Task: estimate the PBEsol+DMFT result for Tl2MoNaF6 (Fm-3m) (-1% isotropic strain within the (111) plane).
Answer: largest lasting moment of a d shell in the paramagnet 2.857 μB and largest instantaneous moment of a d shell 2.954 μB

Q: What does r²SCAN+rVV10 give for PdTeSe (P21/c) (+1.6% uniaxial strain along [010], other dimensions held)?
A: The mean distance to the nearest neighbour is 2.560 Å, the shortest distance from Se to its first shell of neighbours is 2.388 Å and the longest distance from Se to its first shell of neighbours is 2.948 Å.

Task: estimate the LAK result for RhZr2Mg (P4mm) (under uniaxial strain of +0.5% in the [110] direction).
Answer: density of states within about 0.2 eV of the Fermi level 0.439 states/eV per atom and mean Fermi velocity 4.290 10⁵ m/s

Task: estimate the PET-OMat-S (machine-learned potential) result for Rh9Ta2Zr (P-3m1) (under uniaxial strain of -2% in the [11-20] direction).
Answer: volume 14.8 Å³/atom

Task: estimate the GGA-PBEsol result for PbMgCs2S4 (I-42m).
Answer: volume 29.4 Å³/atom

Q: What does GGA-PBEsol give for MgPt5 (Cmmm)?
A: The lowest optical phonon at the zone centre (negative if imaginary) is 95.10 cm⁻¹.

Task: estimate the r²SCAN result for ZnAg4 (Immm).
Answer: formation energy 0.00 eV/atom

Q: What does rev-vdW-DF2 give for HfTeHBr (R3m)?
A: The volume is 20.7 Å³/atom.

Q: What does DFT-LDA give for ZnTe (P6_422) (-1.2% isotropic strain within the (11-20) plane)?
A: The energy relative to the unstrained cell is 2.499 meV/atom and the mean in-plane stress, positive in tension is -1.388 GPa.

Task: estimate the r²SCAN result for CuPN2 (I-42d) (under uniaxial strain of -3.6% in the [001] direction).
Answer: volume 9.5 Å³/atom

Q: What does MS2 give for MoSi2-type Ti2Pd (I4/mmm)?
A: The density of states within about 0.2 eV of the Fermi level is 0.601 states/eV per atom and the mean Fermi velocity is 4.426 10⁵ m/s.

Task: estimate the r²SCAN+D3(BJ) result for Sn2TiTe6 (P-3m1).
Answer: calculated band gap 0.00 eV

Q: What does HSE give for CuLi4 (I4/mmm)?
A: The lowest optical phonon at the zone centre (negative if imaginary) is 77.79 cm⁻¹.

Task: estimate the r²SCAN result for AlBNP (P3m1) (under uniaxial strain of -3% in the [1-100] direction).
Answer: energy relative to the unstrained cell 12.39 meV/atom and uniaxial stress, positive in tension -11.42 GPa

Q: What does GGA-PBEsol give for Sr2BaIn (P4mm)?
A: The volume is 44.1 Å³/atom.

Task: estimate the r²SCAN result for CsCl2 (I4/mmm) (-0.5% uniaxial strain along [100]).
Answer: lowest optical phonon at the zone centre (negative if imaginary) 20.89 cm⁻¹, mean electronic relative permittivity 2.972 and long-wavelength refractive index (mean over directions) 1.724

Q: What does QSGW give for MgCa2O3 (P-3m1)?
A: The calculated smallest direct gap is 7.795 eV.

Task: estimate the HSEsol result for Zn2SiO4 (I-42m).
Answer: calculated smallest direct gap 5.027 eV
Experimentally, Zn2SiO4 (willemite, R-3) has a band gap of 5.4 eV.

Q: What does AM05 give for Ba2TlKBr6 (R3)?
A: The calculated smallest direct gap is 4.324 eV.

Q: What does GGA-PBEsol give for AlCuRuNb (F-43m)?
A: The density of states within about 0.2 eV of the Fermi level is 0.935 states/eV per atom, the mean Fermi velocity is 2.552 10⁵ m/s, the shear modulus (Hill average) is 43.97 GPa, the Young's modulus (Hill average) is 123.0 GPa and the Poisson's ratio (Hill average) is 0.399.

Q: What does DFT-LDA give for HfTi2AlC4 (Pmmm) (on the lattice of HfZr2AlC4)?
A: The density of states within about 0.2 eV of the Fermi level is 0.396 states/eV per atom.

Task: estimate the r²SCAN result for CoLu2MgO6 (R-3).
Answer: net magnetic moment 0.10 μB/atom

Q: What does r²SCAN give for TiCsO6Cl (P312) (-2.4% isotropic strain within the (0001) plane)?
A: The volume is 14.9 Å³/atom.

Q: What does B1WC give for RbMgBi (P4/nmm)?
A: The volume is 34.9 Å³/atom.